Computed values

r2SCAN+rVV10 gives rocksalt PoSr a minimum strontium–polonium bond distance d_min of 3.41 Å.

r2SCAN+rVV10 predicts that NaLi2AsI6 [R3] has a minimum arsenic–iodine bond distance d_min of 2.84 Å, a minimum lithium–iodine bond distance d_min of 2.92 Å and a minimum sodium–iodine bond distance d_min of 3.10 Å.

r2SCAN predicts that Ca2Ge4IrNi3 [P-4m2, No. 115] has a minimum nickel–germanium bond distance d_min of 2.37 Å, a minimum iridium–germanium bond distance d_min of 2.45 Å and a minimum calcium–nickel bond distance d_min of 3.08 Å.

r2SCAN+rVV10 predicts that FFr4H3 [Pm-3m, No. 221] has a minimum francium–fluorine bond distance d_min of 3.14 Å and a minimum francium–hydrogen bond distance d_min of 3.14 Å.

r2SCAN+rVV10 predicts that BeCl2H6N2 [P21/c, No. 14] has a minimum nitrogen–hydrogen bond distance d_min of 1.02 Å, a minimum beryllium–nitrogen bond distance d_min of 1.71 Å and a minimum beryllium–chlorine bond distance d_min of 2.03 Å.

r2SCAN gives Ca4Pt3Au [Pmm2] a minimum platinum–gold bond distance d_min of 2.78 Å, a Pt–Pt nearest-neighbor distance of 2.78 Å and a minimum calcium–platinum bond distance d_min of 2.93 Å.

r2SCAN+rVV10 predicts that BiSe3Sn [P21/m, No. 11] has a minimum tin–selenium bond distance d_min of 2.77 Å and a minimum bismuth–selenium bond distance d_min of 2.83 Å.

r2SCAN predicts that Cs2MgO12U3 [R-3m, No. 166] has a minimum uranium–oxygen bond distance d_min of 1.90 Å, a minimum magnesium–oxygen bond distance d_min of 2.07 Å and a minimum cesium–oxygen bond distance d_min of 3.34 Å.

r2SCAN predicts that CuTi6Zn5 [Cmmm, No. 65] has a minimum titanium–copper bond distance d_min of 2.67 Å and a minimum titanium–zinc bond distance d_min of 2.69 Å.

r2SCAN predicts that Ca3In3Ir2 [Pnma, No. 62] has a minimum iridium–indium bond distance d_min of 2.65 Å, a minimum calcium–iridium bond distance d_min of 3.04 Å and a minimum calcium–indium bond distance d_min of 3.13 Å.

r2SCAN predicts that AgInMg6 [P-6m2, No. 187] has a minimum magnesium–silver bond distance d_min of 3.02 Å and a minimum magnesium–indium bond distance d_min of 3.06 Å.

r2SCAN gives B4H16LiMgRb [Aea2, No. 41] a minimum boron–hydrogen bond distance d_min of 1.20 Å, a minimum lithium–hydrogen bond distance d_min of 1.97 Å, a minimum magnesium–hydrogen bond distance d_min of 1.99 Å and a minimum rubidium–hydrogen bond distance d_min of 2.89 Å.